Cd2 Mg1 Te8 Zn5 in Cm, No. 8 by DFT-HSE06 → volume 31.1 Å³ per atom
O2 Rh1 in Pa-3, No. 205 by DFT-PBEsol → volume 9.3 Å³ per atom